Simulation summary

At the r²SCAN level, an O atom (bonded to 1 In, 1 Ga and 2 Zn; 3.48 Å from the defect) at interstitial H (charge +1; as a hydroxyl; nearest metals Ga at 2.4 Å, In at 2.5 Å, In at 2.7 Å, In at 2.9 Å and In at 3.0 Å) in amorphous InGaZnO4 (remark: such values missed their lab check; a learned potential made the glass) shows a ¹⁷O C_Q of 3.19 MHz and a ηQ of 0.23. At the LAK on r²SCAN geometries level, an O atom (bonded to 2 In and 1 Zn; 3.01 Å from the defect) at interstitial H (charge +1; as a hydroxyl; nearest metals Zn at 2.5 Å, Zn at 2.7 Å, Zn at 2.8 Å, In at 2.9 Å and Ga at 3.6 Å) in amorphous In-Ga-Zn oxide (In:Ga:Zn = 4:2:3) (remark: such values missed their lab check; a learned potential made the glass) shows a ¹⁷O C_Q of 5.60 MHz. At the LAK on r²SCAN geometries level, an O atom (neighbours Ga at 1.93 Å (which has 5 O), In at 2.11 Å (6 O), In at 2.18 Å (5 O); 1.87 Å from the defect) at an O vacancy (charge +2; the missing O was bonded to 3 In and 1 Ga; nearest metals Ga at 2.1 Å, In at 2.2 Å, In at 2.6 Å, In at 2.6 Å and Ga at 3.3 Å) in amorphous indium gallium oxide with an atomic In:Ga ratio of 2:1 (remark: such values missed their lab check; a learned potential made the glass) shows a ¹⁷O C_Q of 2.37 MHz and a ηQ of 0.41. According to r²SCAN, an O atom (bonded to 4 In; to 3 In without the defect; 2.91 Å from the defect) at interstitial H (charge -1; as H on metal; nearest metals In at 1.9 Å, In at 1.9 Å, Zn at 3.0 Å, Ga at 3.3 Å and In at 3.4 Å) in amorphous In-Ga-Zn oxide (In:Ga:Zn = 2:2:1) (remark: such values missed their lab check; a learned potential made the glass; usually not the lowest form at this charge) has a ¹⁷O C_Q of 3.85 MHz and a ηQ of 0.72. At the r²SCAN level, an O atom (bonded to 2 In and 2 Zn at 1.90 to 2.57 Å) in amorphous indium zinc oxide with an atomic In:Zn ratio of 1:3 (sample 3, generated by quenching, no defect introduced) (remark: such values missed their lab check; a learned potential made the glass) shows a ¹⁷O C_Q of 2.16 MHz and a ηQ of 0.26. According to HSE06 on r²SCAN geometries, an O atom (of a hydroxyl; neighbours Ga at 1.88 Å (which has 4 O), Zn at 2.05 Å (5 O), Zn at 2.24 Å (5 O); H at 1.010 Å; 1.01 Å from the defect) at interstitial H (charge +1; as a hydroxyl; nearest metals Zn at 2.3 Å, Ga at 2.4 Å, Ga at 2.7 Å, Zn at 2.8 Å and Zn at 3.2 Å) in amorphous In-Ga-Zn oxide (In:Ga:Zn = 1:1:4) (remark: such values missed their lab check; a learned potential made the glass; includes a lasting rearrangement of the glass; the sign means little, as η is near 1) has a ¹⁷O C_Q of -4.55 MHz and a ηQ of 0.93. According to LAK on r²SCAN geometries, an O atom (bonded to 3 In and 1 Zn; 3.90 Å from the defect) at interstitial H (charge -1; as a hydroxyl; nearest metals In at 2.3 Å, Zn at 2.4 Å, In at 2.6 Å, In at 2.7 Å and In at 3.4 Å) in amorphous mixed oxide of indium, gallium and zinc in the atomic proportions 4:1:1 (remark: such values missed their lab check; a learned potential made the glass; it may ionize in a larger cell; metals trap two of the electrons, and in HSE06 such forms are almost never as stable as charge +1; includes a lasting rearrangement of the glass) has a ¹⁷O C_Q of 1.97 MHz. At the LAK on r²SCAN geometries level, an O atom (bonded to 3 Ga; 3.00 Å from the defect) at an O vacancy holding one H (charge +1; as H on metal; the missing O was bonded to 3 Ga; nearest metals Ga at 1.8 Å, Ga at 2.0 Å, Ga at 2.9 Å, Ga at 3.0 Å and Ga at 3.4 Å) in a-Ga2O3 (remark: such values missed their lab check; a learned potential made the glass) shows a ¹⁷O C_Q of 4.01 MHz. At the HSE06 on r²SCAN geometries level, an O atom (bonded to 3 In; to 3 In and 1 Zn without the defect; 2.99 Å from the defect) at an O vacancy holding one H (charge -1; as H on metal; the missing O was bonded to 4 In; nearest metals In at 1.9 Å, In at 2.2 Å, In at 2.3 Å, In at 2.7 Å and Zn at 2.9 Å) in amorphous indium zinc oxide with an atomic In:Zn ratio of 1:2 (remark: such values missed their lab check; a learned potential made the glass; it may ionize in a larger cell; metals trap two of the electrons, and in HSE06 such forms are almost never as stable as charge +1) shows a ¹⁷O C_Q of 2.97 MHz. At the r²SCAN level, an O atom (bonded to 3 In and 1 Ga; 2.73 Å from the defect) at an O vacancy (charge 0; the missing O was bonded to 2 In and 2 Ga; nearest metals Ga at 1.8 Å, In at 1.9 Å, Ga at 2.2 Å, In at 2.7 Å and Ga at 3.3 Å) in amorphous indium gallium oxide with an atomic In:Ga ratio of 3:1 (remark: such values missed their lab check; a learned potential made the glass; it may ionize in a larger cell) shows a ¹⁷O C_Q of -1.98 MHz and a ηQ of 0.76.